DFT results

Formula & Symmetry & Functional & Remark & Result \\
\hline
rhombohedral ordered GeTe0.75Se0.25 & R3m, rhombohedral & HSE06+SOC & - & intrinsic carrier density at 300 K 5.5e+15 per cm³; intrinsic carrier density at 600 K 8.7e+17 per cm³; intrinsic carrier density at 900 K 6.1e+18 per cm³ \\
NaCl-type CaTe & - & HSE06+SOC & - & intrinsic carrier density at 900 K 2.8e+14 per cm³ \\
orthorhombic CuNa2As & Cmcm, orthorhombic & r2SCAN+SOC & The undoped crystal's own electrons and holes change the coefficient by 10 μV/K or more up to 10¹⁹ per cm³ at 900 K, and the second set's often at heavier doping and lower temperature too. Those values hang on the gap, and on giving electrons and holes the same relaxation time. r2SCAN usually makes a gap too narrow. HSE06 gives these bands a gap of 1.27 eV & intrinsic carrier density at 600 K 1.7e+16 per cm³; intrinsic carrier density at 900 K 6.1e+17 per cm³ \\
tetragonal Dy2O2Te & I4/mmm, tetragonal & hybrid DFT (HSE06) & - & intrinsic carrier density at 900 K 9.6e+15 per cm³ \\
orthorhombic RhPrC2 & Amm2, orthorhombic & r2SCAN+SOC & The undoped crystal's own electrons and holes change the coefficient by 10 μV/K or more up to 10²¹ per cm³ at 300 K, up to 10²¹ at 600 K and up to 10²¹ at 900 K, and the second set's often at heavier doping and lower temperature too. Those values, of which some even have their sign reversed, hang on the overlap, and on giving electrons and holes the same relaxation time. r2SCAN can close a real gap & intrinsic carrier density at 300 K 1e+21 per cm³; intrinsic carrier density at 600 K 1.1e+21 per cm³; intrinsic carrier density at 900 K 1.2e+21 per cm³ \\
tetragonal Hf2Ba3Se7 & I4/mmm, tetragonal & r2SCAN+SOC & The undoped crystal's own electrons and holes change the coefficient by 10 μV/K or more up to 10¹⁸ per cm³ at 600 K and up to 10¹⁹ at 900 K, and the second set's often at heavier doping and lower temperature too. Those values, of which some even have their sign reversed, hang on the gap, and on giving electrons and holes the same relaxation time. r2SCAN usually makes a gap too narrow. HSE06 gives these bands a gap of 0.94 eV & intrinsic carrier density at 300 K 1.6e+14 per cm³; intrinsic carrier density at 600 K 2e+17 per cm³; intrinsic carrier density at 900 K 2.9e+18 per cm³ \\
monoclinic ordered BeGeAs0.5P1.5 & C2, monoclinic & HSE06+SOC & - & intrinsic carrier density at 900 K 7.8e+15 per cm³ \\
monoclinic Sn2O3 & C2/m, monoclinic & r2SCAN+SOC & - & intrinsic carrier density at 900 K 1.1e+16 per cm³ \\